At the DFT (r2SCAN) level, an H atom (neighbours In at 1.77 Å (which has 5 O); nearest O at 2.44 and 2.62 Å) at an O vacancy holding one H (charge 0; as H on metal; the missing O was bonded to 1 In, 1 Ga and 2 Zn; nearest metals Ga at 1.8 Å, Zn at 2.1 Å, In at 2.4 Å, Zn at 2.5 Å and Ga at 3.5 Å) in amorphous InGaZnO$_4$ generated with a cooling rate of 3 K/ps (remark: a learned potential made the glass; it may ionize in a larger cell; this form is never the stable one in HSE06) shows a site-projected s spin magnetisation (PAW sphere) of 0.018 electrons.